Calculated properties

formula  symmetry  case  method  result
monoclinic HfO2  -  H in an interstitial position, charge -1, C1 symmetry, atom: the defect's H, with 3 Hf and 4 O as neighbours  r2SCAN meta-GGA  maximum eigenvalue of the atom's 3×3 on-site Hessian block (all other atoms frozen) 8.60 eV/Å²; middle eigenvalue of the on-site force-constant matrix with all other atoms held fixed 7.11 eV/Å²; minimum principal value of the onsite force-constant tensor Φ_ii (all other atoms clamped) 3.20 eV/Å²; ΔZPE (H − D, harmonic approximation) 69 meV
diamond cubic Si  Fd-3m  N on Si's site next to S on Si's site, charge +1, C3v symmetry, atom: the defect's S, with 3 Si as neighbours  r2SCAN meta-GGA  maximum eigenvalue of the atom's 3×3 on-site Hessian block (all other atoms frozen) 9.66 eV/Å²; middle eigenvalue of the on-site force-constant matrix with all other atoms held fixed 9.52 eV/Å²; minimum principal value of the onsite force-constant tensor Φ_ii (all other atoms clamped) 5.46 eV/Å²
low quartz (SiO2)  -  defect pair of C incorporated on the O sublattice and K in an interstitial position, charge -1, C1 symmetry, atom: the defect's C, with 3 Si as neighbours  r2SCAN meta-GGA  maximum eigenvalue of the atom's 3×3 on-site Hessian block (all other atoms frozen) 47.1 eV/Å²; middle eigenvalue of the on-site force-constant matrix with all other atoms held fixed 39.1 eV/Å²; minimum principal value of the onsite force-constant tensor Φ_ii (all other atoms clamped) 7.01 eV/Å²
4H-SiC  P63mc, hexagonal  defect pair of a C-on-Si antisite and Cl incorporated on the C sublattice, 4H polytype, charge +3, Cs symmetry, atom: the defect's C, with 3 C as neighbours  r2SCAN meta-GGA  maximum eigenvalue of the atom's 3×3 on-site Hessian block (all other atoms frozen) 30.2 eV/Å²; middle eigenvalue of the on-site force-constant matrix with all other atoms held fixed 29.0 eV/Å²; minimum principal value of the onsite force-constant tensor Φ_ii (all other atoms clamped) 21.5 eV/Å²